HfO₂(1̄11) (monoclinic, hydroxylated, 2.3 terminal OH nm⁻² + 2.3 bridging OH nm⁻²), surface Hf atom (bonded to 6 O, and to I of the adsorbate; 1.6 Å below the adsorbate-free surface's top heavy atom; one of 3 alike) beside intact adsorbed HfI4, coverage 0.76 per nm²; PBEsol ΔSCF on r²SCAN+rVV10 geometries (remark: its lab check passed, but had no case like this; its calibration, in a metal, may not carry over; at best metastable, as a reacted form is lower; a bond of the surface opens; less sure for a transition metal in a compound); Hf 4f7/2 core ionization energy (relative to the vacuum level of the surface with no adsorbate, calibrated using one experimental peak): 21.12 eV